First-principles data

At the AM05 level, orthorhombic Pd1 Zn5(010) (space group Cmmm, no. 65) (t_film = 5.8 Å) shows a WF of 3.3 eV.
At the rVV10 level, a sheet of CoTeI (space group Pmmn) (2 layers) shows a WF of 5.3 eV.
According to r²SCAN+SOC, the (100) surface of V3Ga2 (space group P4/mbm) (6.5 Å film) has a WF of 4.4 eV.
According to HSEsol, hexagonal Al3 Hf3 Ni1 Pt2(101̄0) (space group P6̄2m, no. 189) (t_film = 18.3 Å) has a WF of 4.2 eV.
According to r2SCAN meta-GGA, the (100) surface of Co4Pd3 (space group Immm) (6.5 Å film) has a WF of 4.4 eV.
At the GGA-PBEsol level, tetragonal Cr1 Rh3(100) (space group I4/mmm, no. 139) (t_film = 3.7 Å) shows a WF of 5.0 eV.
At the GGA-PBEsol level, the (11-20) surface of Mo2C (space group R-3m) (8.9 Å film) shows a WF of 4.1 eV. When Mo2C (phase not stated) is measured, the work function is 4.74 eV.
At the GGA-PBEsol level, orthorhombic In1 Pd8 Sn2(001) (space group Immm, no. 71) (t_film = 18.2 Å) shows a WF of 4.8 eV.
At the r²SCAN+SOC level, the (11-20) surface of TaNbC2 (space group R3m) (4.6 Å film) shows a WF of 3.9 eV.
According to vdW-DF3-opt1, tetragonal Co1 La4 Te2(100) (space group I4/mmm, no. 139) (t_film = 12.1 Å) has a WF of 2.8 eV.
According to r2SCAN meta-GGA, a thin (110)-oriented layer of Au1 Ca1 La1 Pd1 (ca. 10 Å thick, outermost gold exchanged for nickel) has a WF of 2.6 eV.
At the r2SCAN meta-GGA level, a thin (001)-oriented layer of Au1 Ba1 Ga2 (approximately 14 Å thick, indexed in the unit cell of the ordered structure) shows a WF of 3.3 eV.